DFT results

PBEsol run on Co2Si in Pnma, randomly placed Co atoms on Si sites, 12.0 per 100 lattice sites, or 36% of the Si sites, begun with parallel moments (remark: any ferromagnetism of this host is weak, and may not be real) finished: mean size of an atom's magnetic moment = 0.81 μB, largest size of an atom's magnetic moment = 1.76 μB